Simulation summary

When a shorted capacitor of polar (Pca21) HfO2 (001) between Mo(110) electrodes (8 cation planes thick, bcc Mo strained to fit the film, abrupt single-domain model, polarization counted from cubic fluorite, with 1/2 N added for each outermost cation at its top interface, at the top electrode) is calculated with LDA on r²SCAN+rVV10 geometries (remark: the same calculation in r2SCAN+rVV10 missed its lab check; includes any change in the interface's bonding), the change in the electron barrier on polarization switching (pointing away from the electrode minus toward it) is 0.07 eV.
We ran PBEsol with a finer k-mesh on r²SCAN+rVV10 geometries on the short-circuited TiN(111)/Pca2_1-Hf0.5Zr0.5O2(001)/TiN(111) heterostructure with each electrode terminated by its Ti plane (8 cation planes thick, ordered alloy, rock-salt TiN strained to fit the film, abrupt single-domain model, polarization counted from cubic fluorite, with 1/2 N added for each outermost cation at its top interface, at the top electrode) (remark: the same calculation in r2SCAN+rVV10 missed its lab check; a band edge is near the Fermi level in r2SCAN+rVV10, so carriers may spill into the film; electrons in the film probably pin an interface's barrier; includes any change in the interface's bonding) and found that its change in the electron barrier on polarization switching (pointing away from the electrode minus toward it) is 0.80 eV.
When a shorted capacitor of polar (Pca21) ZrO2 (001) between W(110) electrodes (8 cation planes thick, bcc W strained to fit the film, abrupt single-domain model, polarization counted from cubic fluorite, with 1/2 O removed for each outermost cation at its top interface, at the top electrode) is calculated with TASK on r²SCAN+rVV10 geometries (remark: the same calculation in r2SCAN+rVV10 missed its lab check; includes any change in the interface's bonding), the change in the electron barrier on polarization switching (pointing away from the electrode minus toward it) is 0.05 eV.
We ran r²SCAN+rVV10 on a short-circuited Hf(0001)/wurtzite Ga0.67Sc0.33N(0001)/Hf(0001) capacitor (8 cation planes across the film, ordered cation sublattice with zigzag chains of the minority species, film's in-plane lattice imposed on hcp Hf, no domain walls) (remark: this method missed its lab check; an interface reacted; rough, as the potential in the film isn't linear; includes any change in the interface's bonding) and found that its change in the electron barrier on polarization switching (pointing away from the electrode minus toward it) is -0.45 eV and its effective screening length is -0.017 Å.
When a shorted capacitor of wurtzite Al0.67Sc0.33N (0001) on Pt(111) and under Zr-ended ZrN(111) (8 cation planes thick, ordered alloy with zigzag chains of the rarer cation, fcc Pt and rock-salt ZrN strained to fit the film, abrupt single-domain model, at the bottom electrode) is calculated with LDA on r²SCAN+rVV10 geometries (remark: the same calculation in r2SCAN+rVV10 missed its lab check; a band edge may be pinned at the Fermi level; includes any change in the interface's bonding), the change in the electron barrier on polarization switching (pointing away from the electrode minus toward it) is -0.53 eV.
When a shorted parallel-plate capacitor made of (0001)-oriented WZ Al0.75Y0.25N and (111)-oriented, nitrogen-terminated ZrN electrodes (8 cation planes across the film, ordered cation sublattice with zigzag chains of the minority species, film's in-plane lattice imposed on NaCl-type ZrN, no domain walls) is calculated with PBEsol with a finer k-mesh on r²SCAN+rVV10 geometries (remark: the same calculation in r2SCAN+rVV10 missed its lab check; an electrode reconstructed; an interface reacted; includes any change in the interface's bonding), the change in the electron barrier on polarization switching (pointing away from the electrode minus toward it) is 0.75 eV.
When the short-circuited RuO2(100)/Pca2_1-Hf0.5Zr0.5O2(001)/RuO2(100) heterostructure with each electrode terminated by its O plane (8 cation planes thick, ordered alloy, rutile RuO2 strained to fit the film, abrupt single-domain model, polarization counted from cubic fluorite, with 1/2 O added for each outermost cation at its top interface, at the bottom electrode) is calculated with PBEsol on r²SCAN+rVV10 geometries (remark: the same calculation in r2SCAN+rVV10 missed its lab check; sensitive to spin; includes any change in the interface's bonding), the change in the electron barrier on polarization switching (pointing away from the electrode minus toward it) is 1.26 eV.
When a wurtzite Al0.67Sc0.33N(0001) film sandwiched between two Mo(110) electrodes under short-circuit boundary conditions (8 cation planes thick, ordered alloy with zigzag chains of the rarer cation, bcc Mo strained to fit the film, abrupt single-domain model, with Al in place of all the outermost cations at its top interface, at the top electrode) is calculated with TASK on r²SCAN+rVV10 geometries (remark: the same calculation in r2SCAN+rVV10 missed its lab check; includes any change in the interface's bonding), the change in the electron barrier on polarization switching (pointing away from the electrode minus toward it) is -0.37 eV.
We ran TASK on r²SCAN+rVV10 geometries on a shorted capacitor of polar (Pca21) Hf0.5Zr0.5O2 (001) on Ti-ended TiN(111) and under Ta-ended TaN(111) (8 cation planes thick, ordered alloy, rock-salt TiN and rock-salt TaN strained to fit the film, abrupt single-domain model, polarization counted from cubic fluorite, at the bottom electrode) (remark: the same calculation in r2SCAN+rVV10 missed its lab check; an electrode reconstructed; includes any change in the interface's bonding) and found that its change in the electron barrier on polarization switching (pointing away from the electrode minus toward it) is 0.81 eV.
When a shorted metal-ferroelectric-metal structure of Pca2_1 Hf0.5Zr0.5O2(001) with Mo(110) as top and bottom electrodes (8 cation planes thick, ordered alloy, bcc Mo strained to fit the film, abrupt single-domain model, polarization counted from cubic fluorite, with Nb in place of all the outermost cations and 1/2 O added for each outermost cation at its top interface, at the bottom electrode) is calculated with TASK on r²SCAN+rVV10 geometries (remark: the same calculation in r2SCAN+rVV10 missed its lab check; includes any change in the interface's bonding), the change in the electron barrier on polarization switching (pointing away from the electrode minus toward it) is 0.11 eV.
When a shorted metal-ferroelectric-metal structure of Pca2_1 ZrO2(111) with Ru(0001) as top and bottom electrodes (6 cation planes thick, hcp Ru strained to fit the film, abrupt single-domain model, polarization counted from cubic fluorite, with 1/2 O added and 1/2 H added for each outermost cation at its top interface, at the top electrode) is calculated with TASK on r²SCAN+rVV10 geometries (remark: the same calculation in r2SCAN+rVV10 missed its lab check; includes any change in the interface's bonding), the change in the electron barrier on polarization switching (pointing away from the electrode minus toward it) is -0.36 eV.
We ran r²SCAN+rVV10 on a shorted capacitor of wurtzite ZnO (0001) between Co(0001) electrodes (8 cation planes thick, hcp Co strained to fit the film, abrupt single-domain model) (remark: this method missed its lab check; an electrode reconstructed; carriers spilled into the film in r2SCAN+rVV10, so barriers and fields reflect a pinned band edge, not the interface; includes any change in the interface's bonding) and found that its change in the electron barrier on polarization switching (pointing away from the electrode minus toward it) is -1.01 eV and its effective screening length is -0.049 Å.
We ran PBEsol with a finer k-mesh on r²SCAN+rVV10 geometries on a wurtzite AlN(0001) film sandwiched between two V(111) electrodes under short-circuit boundary conditions (film: 8 cation layers, single domain, electrodes: BCC V strained to film, interfaces: abrupt) (remark: the same calculation in r2SCAN+rVV10 missed its lab check; an electrode reconstructed; includes any change in the interface's bonding) and found that its change in the electron barrier on polarization switching (pointing away from the electrode minus toward it) is 0.28 eV.
We ran RPBE on r²SCAN+rVV10 geometries on a shorted metal-ferroelectric-metal structure of Pca2_1 Hf0.5Zr0.5O2(111) with Ru(0001) as top and bottom electrodes (6 cation planes thick, ordered alloy, hcp Ru strained to fit the film, abrupt single-domain model, polarization counted from cubic fluorite, with Mo in place of all the outermost cations and 1 O added for each outermost cation at its top interface, at the bottom electrode) (remark: the same calculation in r2SCAN+rVV10 missed its lab check; rough, as the potential in the film isn't linear; includes any change in the interface's bonding) and found that its change in the electron barrier on polarization switching (pointing away from the electrode minus toward it) is -0.10 eV.
We ran PBEsol with a finer k-mesh on r²SCAN+rVV10 geometries on a wurtzite Al0.86B0.14N(0001) film sandwiched between two Ta(111) electrodes under short-circuit boundary conditions (d = 8 cation planes, chain-ordered alloy (zigzag chains of the minority cation), bcc Ta with in-plane lattice fixed to the film's, single domain) (remark: the same calculation in r2SCAN+rVV10 missed its lab check; an electrode reconstructed; an interface reacted; includes any change in the interface's bonding) and found that its change in the electron barrier on polarization switching (pointing away from the electrode minus toward it) is 0.33 eV.
We ran TASK on r²SCAN+rVV10 geometries on the short-circuited IrO2(100)/Pca2_1-Hf0.5Zr0.5O2(001)/IrO2(100) heterostructure with each electrode terminated by its O plane (8 cation planes thick, ordered alloy, rutile IrO2 strained to fit the film, abrupt single-domain model, polarization counted from cubic fluorite, with 1/2 O removed for each outermost cation at its top interface, at the top electrode) (remark: the same calculation in r2SCAN+rVV10 missed its lab check; an electrode reconstructed; includes any change in the interface's bonding) and found that its change in the electron barrier on polarization switching (pointing away from the electrode minus toward it) is 0.66 eV.
When a shorted metal-ferroelectric-metal structure of Pca2_1 Hf0.5Zr0.5O2(001) with Re(0001) as top and bottom electrodes (single-domain ordered-alloy slab with 8 cation planes, hexagonal close-packed rhenium strained to match it, abrupt contacts, P = 0 for cubic fluorite) is calculated with TASK on r²SCAN+rVV10 geometries (remark: the same calculation in r2SCAN+rVV10 missed its lab check; the electrode is strained by up to 5.5%; includes any change in the interface's bonding), the change in the electron barrier on polarization switching (pointing away from the electrode minus toward it) is -1.00 eV.
We ran TASK on r²SCAN+rVV10 geometries on the short-circuited TiB2(0001)/Pca2_1-HfO2(001)/TiB2(0001) heterostructure with each electrode terminated by its B plane (8 cation layers thick, AlB2-type TiB2 strained to match the film, abrupt interfaces, single domain, polarization referenced to cubic fluorite) (remark: the same calculation in r2SCAN+rVV10 missed its lab check; includes any change in the interface's bonding) and found that its change in the electron barrier on polarization switching (pointing away from the electrode minus toward it) is -0.93 eV.
When a shorted metal-ferroelectric-metal structure of Pca2_1 HfO2(001) with Pd(111) as top and bottom electrodes (8 cation layers thick, fcc Pd strained to match the film, abrupt interfaces, single domain, polarization referenced to cubic fluorite) is calculated with spin-polarized r²SCAN+rVV10 on geometries relaxed without spin (remark: the same calculation in r2SCAN+rVV10 missed its lab check; the electrode is strained by up to 5.3%; an electrode reconstructed; includes any change in the interface's bonding), the change in the electron barrier on polarization switching (pointing away from the electrode minus toward it) is -0.81 eV.
When a shorted capacitor of polar (Pca21) HfO2 (001) between B-ended ZrB2(0001) electrodes (8 cation planes thick, AlB2-type ZrB2 strained to fit the film, abrupt single-domain model, polarization counted from cubic fluorite) is calculated with PBEsol on r²SCAN+rVV10 geometries (remark: the same calculation in r2SCAN+rVV10 missed its lab check; includes any change in the interface's bonding), the change in the electron barrier on polarization switching (pointing away from the electrode minus toward it) is -1.09 eV.
We ran spin-polarized r²SCAN+rVV10 on geometries relaxed without spin on a metal-ferroelectric-metal stack of (001)-oriented P4mm PbZr0.5Ti0.5O3 and Pd(001) electrodes at zero bias (17 cation planes, (Zr,Ti)O2-terminated ordered alloy, face-centred cubic Pd strained to fit the film, abrupt monodomain) (remark: the same calculation in r2SCAN+rVV10 missed its lab check; sensitive to spin; includes any change in the interface's bonding) and found that its change in the electron barrier on polarization switching (pointing away from the electrode minus toward it) is 1.30 eV.
When a short-circuited Ru(0001)/wurtzite Al0.67Sc0.33N(0001)/Ru(0001) capacitor (8 cation planes thick, ordered alloy with zigzag chains of the rarer cation, hcp Ru strained to fit the film, abrupt single-domain model, with 1/3 N added for each outermost cation at its top interface, at the bottom electrode) is calculated with PBEsol with a finer k-mesh on r²SCAN+rVV10 geometries (remark: the same calculation in r2SCAN+rVV10 missed its lab check; includes any change in the interface's bonding), the change in the electron barrier on polarization switching (pointing away from the electrode minus toward it) is -0.25 eV.
We ran TASK on r²SCAN+rVV10 geometries on a shorted metal-ferroelectric-metal structure of Pca2_1 Hf0.5Zr0.5O2(001) with W(110) as top and bottom electrodes (8 cation planes thick, ordered alloy, bcc W strained to fit the film, abrupt single-domain model, polarization counted from cubic fluorite, with Ru in place of the metal of the electrode's first plane at its top interface, at the top electrode) (remark: the same calculation in r2SCAN+rVV10 missed its lab check; an electrode reconstructed; includes any change in the interface's bonding) and found that its change in the electron barrier on polarization switching (pointing away from the electrode minus toward it) is -0.58 eV.